Calculated properties

| formula | symmetry | method | result |
|---|---|---|---|
| C4H8ClLiO2 | P212121 | r2SCAN+rVV10 | occupation n_3p per Cl atom 5.8; centre of gravity of the occupied Cl 3p states with respect to the top of the valence band -0.89 eV |
| Gd2RuGa6 | Fm-3m | r2SCAN | occupation n_4s per Ga atom 1.0; mean energy of the filled gallium 4s states measured from the Fermi level -6.49 eV; occupation n_4p per Ga atom 2.0; mean energy of the filled gallium 4p states measured from the Fermi level -3.28 eV |
| Mg₂InSn | P4/mmm | r2SCAN | occupation n_5s per In atom 1.6; mean energy of the filled indium 5s states measured from the Fermi level -5.31 eV; occupation n_5p per In atom 2.7; mean energy of the filled indium 5p states measured from the Fermi level -3.20 eV; occupation n_5s per Sn atom 1.7; mean energy of the filled tin 5s states measured from the Fermi level -7.21 eV |
| SrAg2In2 | I4/mmm | r2SCAN | occupation n_4d per Ag atom 9.8; mean energy of the filled silver 4d states measured from the Fermi level -5.09 eV; occupation n_5s per In atom 1.4; mean energy of the filled indium 5s states measured from the Fermi level -5.70 eV; occupation n_5p per In atom 2.7; mean energy of the filled indium 5p states measured from the Fermi level -2.30 eV |
| BaBiP | Cmcm | r2SCAN+rVV10 | occupation n_5p per Ba atom 6.0; mean energy of the filled barium 5p states measured from the Fermi level -13.53 eV; occupation n_6s per Bi atom 1.8; mean energy of the filled bismuth 6s states measured from the Fermi level -10.53 eV; occupation n_6p per Bi atom 3.6; mean energy of the filled bismuth 6p states measured from the Fermi level -2.11 eV |
| Cs₂CeBr₂Cl₄ | I4/mmm | r2SCAN+rVV10 | occupation n_5p per Cs atom 6.0; centre of gravity of the occupied Cs 5p states with respect to the top of the valence band -6.20 eV; occupation n_5d per Ce atom 2.1; occupation n_4f per Ce atom 1.0; centre of gravity of the occupied Ce 4f states with respect to the top of the valence band -0.77 eV; occupation n_4p per Br atom 5.4 |
| NiIr₅Ga₆ | P2/m | r2SCAN | occupation n_3d per Ni atom 8.9; mean energy of the filled nickel 3d states measured from the Fermi level -2.07 eV; occupation n_5d per Ir atom 8.1; mean energy of the filled iridium 5d states measured from the Fermi level -3.33 eV; occupation n_4s per Ga atom 1.0; mean energy of the filled gallium 4s states measured from the Fermi level -8.41 eV |
| Pb₂CuUS₅ | Cmc2₁ | r2SCAN | occupation n_5f per U atom 2.8; centre of gravity of the occupied U 5f states with respect to the top of the valence band -1.34 eV; occupation n_3p per S atom 4.5; centre of gravity of the occupied S 3p states with respect to the top of the valence band -2.87 eV |
| LaSc₂Pd₂ | I4/mmm | r2SCAN | occupation n_4d per Pd atom 9.2; mean energy of the filled palladium 4d states measured from the Fermi level -3.76 eV |
| NiPdCu | I4mm | r2SCAN | occupation n_3d per Ni atom 8.8; mean energy of the filled nickel 3d states measured from the Fermi level -1.88 eV; occupation n_4d per Pd atom 9.4; mean energy of the filled palladium 4d states measured from the Fermi level -3.08 eV; occupation n_3d per Cu atom 9.8; mean energy of the filled copper 3d states measured from the Fermi level -2.67 eV |
| RbCd(SCN)₃ | P2₁/c | r2SCAN | occupation n_2p per N atom 3.8; centre of gravity of the occupied N 2p states with respect to the top of the valence band -3.20 eV; occupation n_3p per S atom 4.4; centre of gravity of the occupied S 3p states with respect to the top of the valence band -1.99 eV |
| Li₅Co₃O₈ | P1 | r2SCAN+U | occupation n_3d per Co atom 7.0; centre of gravity of the occupied Co 3d states with respect to the top of the valence band -3.10 eV; occupation n_2p per O atom 5.1; centre of gravity of the occupied O 2p states with respect to the top of the valence band -2.99 eV |